r2SCAN meta-GGA gives copper magnesium gallium sulfide (CuMg₂GaS₄) (#121) a 3d orbital population per Cu atom (occupied states) of 9.8, an occupied Cu 3d band centre relative to the VBM of -0.95 eV, a 4s orbital population per Ga atom (occupied states) of 1.0, an occupied Ga 4s band centre relative to the VBM of -8.34 eV, a 4p orbital population per Ga atom (occupied states) of 1.7 and a 3p orbital population per S atom (occupied states) of 5.1.

r2SCAN meta-GGA gives the V-Ru-Rh compound V₅Ru₂Rh (#139) a V/N of 13.4 Å³/atom.

r2SCAN meta-GGA gives NpCoBeP2 (I-4m2) a small-sphere absorption in water over the 400–700 nm range of 16 μm²/μm³ and a small-sphere absorption in water over the 700–1350 nm range of 5.1 μm²/μm³.

r2SCAN meta-GGA predicts that ordered Sr₀.₅Ca₀.₅Ir (#38) has a CIELAB lightness L* of 68, a CIELAB a* of -5, a b* coordinate in CIELAB colour space of -1 and a colour coordinate C* (CIELAB) of 5.

r2SCAN+rVV10 predicts that C12H13Br2N3Pd (P-1) has a 2p orbital population per N atom (occupied states) of 3.1, an occupied N 2p band centre relative to the VBM of -5.80 eV, a 1s orbital population per H atom (occupied states) of 0.7, an occupied H 1s band centre relative to the VBM of -5.87 eV, a 4d orbital population per Pd atom (occupied states) of 8.8 and an occupied Pd 4d band centre relative to the VBM of -1.75 eV.

r2SCAN meta-GGA predicts that CrPd14Bi (P4/mmm) has a N(EF) of 1.27 per eV per atom.

r2SCAN meta-GGA predicts that the Sr-Rh-Pt-In compound Sr₂RhPt₃In₄ (#115) has a 4d orbital population per Rh atom (occupied states) of 8.6, a mean energy of the filled rhodium 4d states measured from the Fermi level of -1.95 eV, a 5d orbital population per Pt atom (occupied states) of 9.2, a mean energy of the filled platinum 5d states measured from the Fermi level of -3.19 eV, a 5s orbital population per In atom (occupied states) of 1.3 and a mean energy of the filled indium 5s states measured from the Fermi level of -5.86 eV.

r2SCAN meta-GGA predicts that Ba(O₂)₃ (#15) has a C44 of 20.7 GPa, a C55 of 9.8 GPa, a C66 of 11.5 GPa, a C15 of 8.1 GPa, a C25 of -3.6 GPa and a C35 of 2.3 GPa.